TiIr$_3$(100)/ScNiBi(100) / r2SCAN+rVV10 with HSE06 band edges (remark: this method failed a lab check: a barrier's change between two metals on one substrate) / n-type Schottky barrier: 0.34 eV / p-type Schottky barrier: -0.14 eV